{"formula": "amorphous C51H49 at 1.513 g/cm³", "xc": "r2SCAN+rVV10", "remark": "a learned potential made the glass; this method failed its lab check; its conductivities tend to be low", "Allen-Feldman thermal conductivity at 300 K [W/m-K]": 0.694, "thermal diffusivity α at 300 K [mm²/s]": 0.398}
{"formula": "amorphous Hf-Al-O-N (cation ratio Hf:Al = 89:11, N/(N+O) = 0.05)", "xc": "r2SCAN+rVV10", "remark": "a learned potential made the glass; this method failed its lab check; its conductivities tend to be low", "Allen-Feldman thermal conductivity at 300 K [W/m-K]": 0.842, "thermal diffusivity α at 300 K [mm²/s]": 0.333}
{"formula": "amorphous silicon-carbon (38 at.% Si and 62 at.% C, 2.324 g/cc)", "xc": "r2SCAN+rVV10", "remark": "a learned potential made the glass; this method failed its lab check; its conductivities tend to be low", "Allen-Feldman thermal conductivity at 300 K [W/m-K]": 1.05, "thermal diffusivity α at 300 K [mm²/s]": 0.577}
{"formula": "amorphous SnSiZnOx (Sn:Si:Zn = 79:13:8)", "xc": "r2SCAN+rVV10", "remark": "a learned potential made the glass; this method failed its lab check; its conductivities tend to be low", "Allen-Feldman thermal conductivity at 300 K [W/m-K]": 0.708, "thermal diffusivity α at 300 K [mm²/s]": 0.299}
{"formula": "amorphous B0.6N0.4:H (35 at.% H, 1.960 g/cc)", "xc": "r2SCAN+rVV10", "remark": "a learned potential made the glass; this method failed its lab check; its conductivities tend to be low", "Allen-Feldman thermal conductivity at 300 K [W/m-K]": 1.05, "thermal diffusivity α at 300 K [mm²/s]": 0.504}
{"formula": "amorphous Ta42Ti27Zr21Hf10 oxide", "xc": "r2SCAN+rVV10", "remark": "a learned potential made the glass; this method failed its lab check; its conductivities tend to be low", "Allen-Feldman thermal conductivity at 300 K [W/m-K]": 0.813, "thermal diffusivity α at 300 K [mm²/s]": 0.339}
{"formula": "amorphous TiLaOx (Ti:La = 86:14)", "xc": "r2SCAN+rVV10", "remark": "a learned potential made the glass; this method failed its lab check; its conductivities tend to be low", "Allen-Feldman thermal conductivity at 300 K [W/m-K]": 1.08, "thermal diffusivity α at 300 K [mm²/s]": 0.417}
{"formula": "amorphous Hf-Y-O-N (cation ratio Hf:Y = 62:38, N/(N+O) = 0.41)", "xc": "r2SCAN+rVV10", "remark": "a learned potential made the glass; this method failed its lab check; its conductivities tend to be low", "Allen-Feldman thermal conductivity at 300 K [W/m-K]": 0.755, "thermal diffusivity α at 300 K [mm²/s]": 0.330}
{"formula": "amorphous Sb16Ge14Se53Te17", "xc": "r2SCAN+rVV10", "remark": "a learned potential made the glass; this method failed its lab check; its conductivities tend to be low", "Allen-Feldman thermal conductivity at 300 K [W/m-K]": 0.137, "thermal diffusivity α at 300 K [mm²/s]": 0.109}
{"formula": "amorphous Sb–Te–Se (32 at.% Sb, 55 at.% Te and 13 at.% Se)", "xc": "r2SCAN+rVV10", "remark": "a learned potential made the glass; this method failed its lab check; its conductivities tend to be low", "Allen-Feldman thermal conductivity at 300 K [W/m-K]": 0.155, "thermal diffusivity α at 300 K [mm²/s]": 0.132}
{"formula": "amorphous tin gallium indium oxide (Sn0.65Ga0.29In0.06O1.825)", "xc": "r2SCAN+rVV10", "remark": "a learned potential made the glass; this method failed its lab check; its conductivities tend to be low", "Allen-Feldman thermal conductivity at 300 K [W/m-K]": 0.867, "thermal diffusivity α at 300 K [mm²/s]": 0.342}
{"formula": "amorphous Ge–Si–Te (24 at.% Ge, 36 at.% Si and 40 at.% Te)", "xc": "r2SCAN+rVV10", "remark": "a learned potential made the glass; this method failed its lab check; its conductivities tend to be low", "Allen-Feldman thermal conductivity at 300 K [W/m-K]": 0.163, "thermal diffusivity α at 300 K [mm²/s]": 0.124}